Calculated properties

TPSS gives YPd (space group Cmcm) (+1.2% uniaxial strain along [010]) a calculated band gap of 0.00 eV. PBEsol gives CuHf3N4 (space group Pm-3m) (remark: doubtful: the result may have an error that comes from the set-up or the analysis) a phonon-limited resistivity at 300 K of 13.1 μΩ cm. WC predicts that F6SrV (space group R-3m) has a magnetic moment of 0.12 μB per atom. PBEsol predicts that BaCa2PSb (space group P4mm) has an electron effective mass of 0.47 electron masses. PBEsol+SOC gives InAlSb2 (space group P-4m2) (-1% biaxial strain in the (001) plane) an energy relative to the unstrained cell of 1.388 meV/atom and a mean in-plane stress, positive in tension of -0.706 GPa. LDA predicts that L12 Fe3Ga (remark: without LO-TO splitting) has a highest zone-center phonon of 312 cm⁻¹. r2SCAN predicts that K2Li2Se4Ti (space group C222) has a formation energy of -1.47 eV per atom. MS-B86bl gives MgAuAgIn (space group F-43m) (on the lattice of MgIrAgIn) a density of states within about 0.2 eV of the Fermi level of 0.203 states/eV per atom and a mean Fermi velocity of 14.03 10⁵ m/s.